We ran harmonic transition-state theory on r²SCAN+rVV10//rev-vdW-DF2 on the reaction Ta(N(CH3)2)3(NH)* → Ta(N(CH3)2)3N* + H* on N-terminated ε-TaN(10-11) (remark: the same calculation in rev-vdW-DF2 missed its lab check on barriers) and found that its decadic logarithm of the forward rate coefficient in s⁻¹ at 200 °C is 0.0, its decadic logarithm of the forward rate coefficient in s⁻¹ at 300 °C is 2.3, its decadic logarithm of the forward rate coefficient in s⁻¹ at 400 °C is 3.9 and its log10 of the reverse rate constant in s⁻¹ at 300 °C, per site at unit coverages is -6.2.
We ran harmonic transition-state theory on r²SCAN+rVV10//rev-vdW-DF2 on the surface reaction CH3C(CH)C(CH2)(CH3)O* + O* ⟶ CH3C(C)C(CH2)(CH3)O* + OH* on the Ru(0001) slab (remark: the same calculation in rev-vdW-DF2 missed its lab check on barriers) and found that its log10 of the forward reaction rate per site in s⁻¹ at unit coverages and 200 °C is -1.5, its log10 of the forward reaction rate per site in s⁻¹ at unit coverages and 300 °C is 1.1, its log10 of the forward reaction rate per site in s⁻¹ at unit coverages and 400 °C is 3.0 and its log10 of the reverse rate constant in s⁻¹ at 300 °C, per site at unit coverages is 2.6.
When the splitting of CH2C(CH2)N* into CH2CN* and CH2* on the NiSi2(111) surface with silicon as the outermost layer is calculated with harmonic transition-state theory on r²SCAN+rVV10//rev-vdW-DF2 (remark: the same calculation in rev-vdW-DF2 missed its lab check on barriers), the decadic logarithm of the forward rate coefficient in s⁻¹ at 200 °C is -5.9, the decadic logarithm of the forward rate coefficient in s⁻¹ at 300 °C is -2.5, the decadic logarithm of the forward rate coefficient in s⁻¹ at 400 °C is -0.1 and the log10 of the reverse rate constant in s⁻¹ at 300 °C, per site at unit coverages is 6.9.
We ran harmonic transition-state theory on optB88-vdW//rev-vdW-DF2 on the reaction Ti(CH3C(CH2)CH3)(N(CH3)2)2Cl* → Ti(N(CH3)2)2Cl* + CH3C(CH2)CH3* on Al-terminated Al3Ti(110) (remark: the same calculation in rev-vdW-DF2 missed its lab check on barriers) and found that its decadic logarithm of the forward rate coefficient in s⁻¹ at 200 °C is 8.7, its decadic logarithm of the forward rate coefficient in s⁻¹ at 300 °C is 9.7, its decadic logarithm of the forward rate coefficient in s⁻¹ at 400 °C is 10.4 and its log10 of the reverse rate constant in s⁻¹ at 300 °C, per site at unit coverages is 2.5.
We ran harmonic transition-state theory on RPBE//rev-vdW-DF2 on the decomposition of adsorbed NH to H and N adatoms on the Si-terminated (10-11) face of hexagonal-phase MoSi2 and found that its decadic logarithm of the forward rate coefficient in s⁻¹ at 200 °C is -0.1, its decadic logarithm of the forward rate coefficient in s⁻¹ at 300 °C is 2.3, its decadic logarithm of the forward rate coefficient in s⁻¹ at 400 °C is 3.9 and its log10 of the reverse rate constant in s⁻¹ at 300 °C, per site at unit coverages is 6.3.
We ran harmonic transition-state theory on r²SCAN+rVV10//rev-vdW-DF2 on the elementary step SiHCl3* → SiCl3* + H* on the Si termination of C54-TiSi2(111) at 8.8 nm⁻² Si precoverage (in-plane cell area 1.36 nm²) (remark: the same calculation in rev-vdW-DF2 missed its lab check on clean surfaces' barriers) and found that its decadic logarithm of the forward rate coefficient in s⁻¹ at 200 °C is 3.0, its decadic logarithm of the forward rate coefficient in s⁻¹ at 300 °C is 4.6, its decadic logarithm of the forward rate coefficient in s⁻¹ at 400 °C is 5.7, its log10 of the reverse rate constant in s⁻¹ at 300 °C, per site at unit coverages is -1.5 and its log10 of the reactive sticking coefficient at 300 °C is -8.5.
When the reaction Si2H6* + Cl* → SiH3SiH2* + HCl* on Si-terminated ZrSi2(021) (axes c < a < b) is calculated with harmonic transition-state theory on RPBE//rev-vdW-DF2 (remark: a pose with a barely broken bond is lower), the log10 of the forward reaction rate per site in s⁻¹ at unit coverages and 200 °C is -1.2, the log10 of the forward reaction rate per site in s⁻¹ at unit coverages and 300 °C is 1.4 and the log10 of the forward reaction rate per site in s⁻¹ at unit coverages and 400 °C is 3.1.
We ran harmonic transition-state theory on RPBE//rev-vdW-DF2 on the reaction Mo((CH3)3CN)* → Mo(CH3C(CH2)(CH3)N)* + H* on Mo(321) and found that its decadic logarithm of the forward rate coefficient in s⁻¹ at 200 °C is 4.7, its decadic logarithm of the forward rate coefficient in s⁻¹ at 300 °C is 6.1, its decadic logarithm of the forward rate coefficient in s⁻¹ at 400 °C is 7.0 and its log10 of the reverse rate constant in s⁻¹ at 300 °C, per site at unit coverages is 6.7.
When the formation of Al(N(CH3)2)2Cl* and RuCl3* from Al(N(CH3)2)2* and RuCl4* on the Al termination of RuAl(100) is calculated with harmonic transition-state theory on rev-vdW-DF2 (remark: this method missed its lab check on barriers; close to its periodic image, so may depend on the cell's size), the log10 of the forward reaction rate per site in s⁻¹ at unit coverages and 200 °C is 11.6, the log10 of the forward reaction rate per site in s⁻¹ at unit coverages and 300 °C is 11.7 and the log10 of the forward reaction rate per site in s⁻¹ at unit coverages and 400 °C is 11.9.
When the reaction BHN(C(CH3)(NCH3))(CH3)* → Me-amd* + BH* on Rh(111) (Me-amd: N,N'-dimethylacetamidinate) is calculated with harmonic transition-state theory on rev-vdW-DF2 (remark: this method missed its lab check on barriers; only an estimate, as no saddle converged), the decadic logarithm of the forward rate coefficient in s⁻¹ at 200 °C is 5.4, the decadic logarithm of the forward rate coefficient in s⁻¹ at 300 °C is 6.9, the decadic logarithm of the forward rate coefficient in s⁻¹ at 400 °C is 8.0 and the log10 of the reverse rate constant in s⁻¹ at 300 °C, per site at unit coverages is 8.9.
When scission of surface-bound CCN into surface-bound CN and a carbon adatom on the Al termination of Al3Ta(110) is calculated with harmonic transition-state theory on rev-vdW-DF2 (remark: this method missed its lab check on barriers; the saddle has no imaginary mode on a rigid slab; the barrier may be too low, as DFT didn't follow the whole path), the decadic logarithm of the forward rate coefficient in s⁻¹ at 200 °C is -8.7, the decadic logarithm of the forward rate coefficient in s⁻¹ at 300 °C is -5.0, the decadic logarithm of the forward rate coefficient in s⁻¹ at 400 °C is -2.3 and the log10 of the reverse rate constant in s⁻¹ at 300 °C, per site at unit coverages is 5.8.
We ran harmonic transition-state theory on r²SCAN+rVV10//rev-vdW-DF2 on the surface reaction CHCHCHCHCC* + O* ⟶ CCHCHCHCC* + OH* on the Cu(111) slab (remark: the same calculation in rev-vdW-DF2 missed its lab check on barriers) and found that its log10 of the forward reaction rate per site in s⁻¹ at unit coverages and 200 °C is 4.2, its log10 of the forward reaction rate per site in s⁻¹ at unit coverages and 300 °C is 5.8, its log10 of the forward reaction rate per site in s⁻¹ at unit coverages and 400 °C is 7.0 and its log10 of the reverse rate constant in s⁻¹ at 300 °C, per site at unit coverages is 1.6.
We ran harmonic transition-state theory on r²SCAN+rVV10//rev-vdW-DF2 on the reaction Ir(Cp)* → Ir(cyclo[CCHCHCHCH])* + H* on Ir(211) (remark: the same calculation in rev-vdW-DF2 missed its lab check on barriers) and found that its decadic logarithm of the forward rate coefficient in s⁻¹ at 200 °C is 7.8, its decadic logarithm of the forward rate coefficient in s⁻¹ at 300 °C is 8.7, its decadic logarithm of the forward rate coefficient in s⁻¹ at 400 °C is 9.4 and its log10 of the reverse rate constant in s⁻¹ at 300 °C, per site at unit coverages is 5.0.
We ran harmonic transition-state theory on rev-vdW-DF2 on Al(Me-amd)(C2H5)2(ads) → Al(C2H5)2(ads) + Me-amd(ads) on CoAl(110) (Al/Co-terminated) (Me-amd: N,N'-dimethylacetamidinate) (remark: this method missed its lab check on barriers) and found that its decadic logarithm of the forward rate coefficient in s⁻¹ at 200 °C is 11.9, its decadic logarithm of the forward rate coefficient in s⁻¹ at 300 °C is 12.1, its decadic logarithm of the forward rate coefficient in s⁻¹ at 400 °C is 12.3, its log10 of the reverse rate constant in s⁻¹ at 300 °C, per site at unit coverages is 9.8 and its log10 of the reactive sticking coefficient at 300 °C is 0.0.
We ran harmonic transition-state theory on r²SCAN+rVV10//rev-vdW-DF2 on the reaction Mo(N(CH3)2)4(NH3)* → Mo(HN(CH3)2)(N(CH3)2)3(NH2)* on Mo/N-terminated β-Mo2N(001) (remark: the same calculation in rev-vdW-DF2 missed its lab check on barriers; may include the slab's own magnetism; only an estimate, as no saddle converged) and found that its decadic logarithm of the forward rate coefficient in s⁻¹ at 200 °C is 8.2, its decadic logarithm of the forward rate coefficient in s⁻¹ at 300 °C is 8.8, its decadic logarithm of the forward rate coefficient in s⁻¹ at 400 °C is 9.3 and its lg(k_rev/s⁻¹) at 300 °C is 0.1.
We ran harmonic transition-state theory on RPBE//rev-vdW-DF2 on the loss of Cl from Al(CH3CH(CH2)CH3)3Cl* to form Al(CH3CH(CH2)CH3)3* + Cl* on the Al-terminated (110) facet of γ-phase TiAl and found that its decadic logarithm of the forward rate coefficient in s⁻¹ at 200 °C is 5.7, its decadic logarithm of the forward rate coefficient in s⁻¹ at 300 °C is 7.1, its decadic logarithm of the forward rate coefficient in s⁻¹ at 400 °C is 8.1 and its log10 of the reverse rate constant in s⁻¹ at 300 °C, per site at unit coverages is 10.7.